Simulation summary

Ir(111) (clean), band of the in-plane vibration of H bonded to three Ir (the lower in wavenumber of 2 such; one mode per cell) at the reacting site after the step SiHMe3 → SiMe3* + H*, lateral cell size 1.0 nm²
functional: rev-vdW-DF2
remark: such values missed their lab check in r2SCAN+rVV10; the product may have lower forms
harmonic frequency: 584 1/cm